Simulation summary

Formula & Case & Functional & Remark & Result \\
\hline
gaseous AlMePh & name: methyl(phenyl)aluminium & binary-encounter-Bethe (BEB) theory on Hartree-Fock orbitals with an ωB97M-V threshold & this method missed its lab check & peak total electron-impact ionization cross section 19.0 Å² \\
gaseous GaF3(thf) & name: trifluoro(tetrahydrofuran)gallium & binary-encounter-Bethe (BEB) theory on Hartree-Fock orbitals with an ωB97M-V threshold & this method missed its lab check & peak total electron-impact ionization cross section 15.2 Å² \\
gaseous SbI3 & name: antimony triiodide & binary-encounter-Bethe (BEB) theory on Hartree-Fock orbitals with an ωB97M-V threshold & this method missed its lab check & peak total electron-impact ionization cross section 19.9 Å² \\
gaseous SnMe(NMe2) & name: (dimethylamido)(methyl)tin & binary-encounter-Bethe (BEB) theory on G0W0 levels//ωB97X-D3(BJ) & this method missed its lab check & peak total electron-impact ionization cross section 16.8 Å² \\
gaseous Ni(CO)3(PH3) & name: tricarbonyl(phosphine)nickel & binary-encounter-Bethe (BEB) theory on G0W0 levels//ωB97X-D3(BJ) & not checked against measurements & peak total electron-impact ionization cross section 17.6 Å²; electron energy at the peak of the ionization cross section 94 eV \\
gaseous ZnEt(nPr) & name: ethyl(propyl)zinc & binary-encounter-Bethe (BEB) theory on G0W0 levels//ωB97X-D3(BJ) & this method missed its lab check & peak total electron-impact ionization cross section 18.3 Å² \\
gaseous Si(NSi2H6) & name: (disilylamido)silicon & binary-encounter-Bethe (BEB) theory on Hartree-Fock orbitals with an ωB97M-V threshold & this method missed its lab check & peak total electron-impact ionization cross section 13.7 Å² \\
gaseous MoMe5 & name: pentamethylmolybdenum & binary-encounter-Bethe (BEB) theory on G0W0 levels//ωB97X-D3(BJ) & not checked against measurements & peak total electron-impact ionization cross section 24.0 Å²; electron energy at the peak of the ionization cross section 68 eV \\